Calculated properties

With DFT-LDA, we obtain for iron (Im-3m, #229) (+1.6% (001) biaxial strain) a mean density of states in a window of roughly ±0.2 eV centred on E_F of 1.040 states/eV per atom, an avg. Fermi velocity v_F of 4.120 10⁵ m/s, a spin polarization near the Fermi level of 33.36 %, a largest local spin magnetic moment μ_spin of 1.972 μB, an energy difference ΔE with respect to the unstrained lattice of 5.497 meV atom⁻¹ and a mean in-plane stress σ_∥ (positive = tensile) of 5.418 GPa. Experimentally, unstrained Fe (bcc, Im-3m) has an ordered moment of 2.22 μB (for Fe, polarised neutron diffraction). With GGA-PBE, we obtain for hexagonal FeTe (P63/mmc) a mean density of states in a window of roughly ±0.2 eV centred on E_F of 0.999 states/eV per atom, a spin polarization near the Fermi level of -33.80 % and a largest local spin magnetic moment μ_spin of 1.928 μB. In experiments on FeTe (P4/nmm), the ordered moment is 2.3 μB (for Fe, approximate). With MS2, we obtain for TaW₂ (Fmmm, #69) a mean density of states in a window of roughly ±0.2 eV centred on E_F of 0.456 states/eV per atom and an avg. Fermi velocity v_F of 7.511 10⁵ m/s. With GGA-PBE, we obtain for NbCu (P63/mmc) (remark: doubtful) a mean density of states in a window of roughly ±0.2 eV centred on E_F of 0.637 states/eV per atom and an ω_p ∥ c of 2.543 eV.